DFT results

DD-PBE0 on HSE06 geometries run on Ge, point defect Mn_i, at the measured lattice, charge +2, spin 5/2, about Td symmetry, nucleus: Ge with 4 Ge at 2.45 to 2.52 Å and 1 Mn at 2.58 Å, 2.58 Å from the atom with the most spin, mean of 4 alike (remark: the isotropic part lacks core polarization) finished: a_iso(⁷³Ge) = 0.71 MHz, anisotropic ⁷³Ge hyperfine coupling constant b (A∥ = a + 2b) = 0.52 MHz
DD-PBE0 on HSE06 geometries run on rutile GeO2 (P42/mnm), point defect Pt_Ge, charge +1, spin 1/2, about D2h symmetry, nucleus: Ge with 6 O at 1.85 to 1.92 Å, 3.48 Å from the atom with the most spin, mean of 4 alike (remark: the isotropic part lacks core polarization) finished: a_iso(⁷³Ge) = 2.03 MHz, anisotropic ⁷³Ge hyperfine coupling constant b (A∥ = a + 2b) = -0.05 MHz
r2SCAN on HSE06 geometries run on zinc blende Si0.5Ge0.5 (F-43m), Sn_Ge–V_Si center, an ordered alloy, charge 0, spin 1, about C3v symmetry, nucleus: Ge with 4 Si at 2.39 to 2.41 Å, 4.01 Å from the atom with the most spin, mean of 6 alike (remark: the ground state is unsure; probably depends on the cell's size; the isotropic part lacks core polarization) finished: a_iso(⁷³Ge) = -2.61 MHz, anisotropic ⁷³Ge hyperfine coupling constant b (A∥ = a + 2b) = -0.90 MHz